{"compound": "Ca2CuZnAl2Sb2O12", "space_group": "P42/n", "method": "r²SCAN", "ΔH_f [eV atom⁻¹]": -2.3}
{"compound": "TiHgO₃", "space_group": "R3c, No. 161", "method": "r²SCAN", "ΔH_f [eV atom⁻¹]": -2.1}
{"compound": "IrSm₃O₇", "space_group": "P2₁2₁2₁, No. 19", "method": "r²SCAN", "ΔH_f [eV atom⁻¹]": -2.9}
{"compound": "Cs₂GeTe₃", "space_group": "C2/m, No. 12", "method": "HSE", "ΔH_f [eV atom⁻¹]": -0.8}
{"compound": "Hf₄PbSr₃Ge₄O₂₀", "space_group": "P2, No. 3", "method": "r²SCAN", "ΔH_f [eV atom⁻¹]": -2.9}
{"compound": "Os₂O₃Br₄", "space_group": "Pmmm, No. 47", "method": "vdW-DF-cx", "ΔH_f [eV atom⁻¹]": -0.6}
{"compound": "In₂TeO₅", "space_group": "P1̄, No. 2", "method": "r2SCAN+rVV10", "ΔH_f [eV atom⁻¹]": -1.5}
{"compound": "RuCo₃B₅", "space_group": "I4₁/amd, No. 141", "method": "r²SCAN", "ΔH_f [eV atom⁻¹]": -0.1}
{"compound": "TiOF₂", "space_group": "P4bm, No. 100", "method": "r2SCANh", "ΔH_f [eV atom⁻¹]": -3.5}
{"compound": "MoON", "space_group": "P21/m", "method": "r²SCAN", "ΔH_f [eV atom⁻¹]": -1.0}
{"compound": "Ti₂PbBaO₆", "space_group": "I4mm, No. 107", "method": "r²SCAN", "ΔH_f [eV atom⁻¹]": -3.0}
{"compound": "NiCu₃O₄", "space_group": "C2/m, No. 12", "method": "r2SCAN+U", "ΔH_f [eV atom⁻¹]": -0.8}
{"compound": "rock-salt AgCl", "space_group": "Fm-3m", "method": "r2SCAN+rVV10", "ΔH_f [eV atom⁻¹]": -0.7, "measured": "formation enthalpy -127.1 kJ/mol (298 K)"}
{"compound": "NiTe₂O₅", "space_group": "Pnma, No. 62", "method": "r2SCAN+U", "ΔH_f [eV atom⁻¹]": -1.2}
{"compound": "GeAs₄", "space_group": "R3̄m, No. 166", "method": "rev-vdW-DF2", "ΔH_f [eV atom⁻¹]": 0.1}
{"compound": "DyScS3", "space_group": "Pnma", "method": "r2SCANh", "ΔH_f [eV atom⁻¹]": -2.3}